Computed values

PET-OMat-S (machine-learned potential) gives a neutral vacant Al site (12-fold site) in Al3Co3Ti2 (No. 99) (relative to the pure elements, supercell of 32 atoms) a defect formation energy of 1.9 eV.
r2SCAN+D4 gives the (11-20) surface of GaAl3BAs5 (R3m) (3.9 Å film) a surface energy of 0.6 J/m2.
DFT (PBEsol) predicts that Bi2Ni2ZrMg (No. 122) has a volume of 20 Å³/atom.
r2SCAN+D3(BJ)-ATM gives a Bi-for-Lu substitution in scheelite-type VLuO4 (No. 88) (site fraction 1/8) a substitution energy of 6.9 eV.